Simulation summary

- ordered Fe2As0.5P0.5 (Imma, orthorhombic): DFT-r2SCAN (remark: not the ground state) density of states within about 0.4 eV of the Fermi energy 0.688 states/eV per atom, spin polarization near E_F -41.75 %, max. atomic spin moment m_s 2.941 Bohr magnetons
- AlGaSc6Si4 (C2/m, monoclinic), +1.6% biaxial strain parallel to (001): WC density of states within about 0.4 eV of the Fermi energy 0.582 states/eV per atom
- VRuCoPt (P-1): DFT-PBEsol density of states within about 0.4 eV of the Fermi energy 0.845 states/eV per atom
- PdSb3Ta2 (P-4m2, tetragonal): DFT-PBEsol density of states within about 0.4 eV of the Fermi energy 0.586 states/eV per atom
- As2BePb2Sb2Zn (P1, triclinic): DFT-PBEsol density of states within about 0.4 eV of the Fermi energy 0.180 states/eV per atom, shear modulus (VRH average) 24.40 GPa, Hill-averaged Young's modulus 63.05 GPa, max. Γ phonon freq. (computed cell) 514.7 cm-1, Hill-averaged Poisson ratio 0.292, polycrystalline longitudinal sound velocity 3.524 km/s
- Hf2S5Te3Zr2 (Pm, monoclinic): optPBE-vdW density of states within about 0.4 eV of the Fermi energy 0.180 states/eV per atom
- AlCo4GaGeIn (Pmm2, orthorhombic): r2SCAN+rVV10 density of states within about 0.4 eV of the Fermi energy 0.416 states/eV per atom, spin polarization near E_F 11.79 %, max. atomic spin moment m_s 0.852 Bohr magnetons
- Al3Ni2Ti (P4/mmm, tetragonal): DFT-HSE06 density of states within about 0.4 eV of the Fermi energy 0.378 states/eV per atom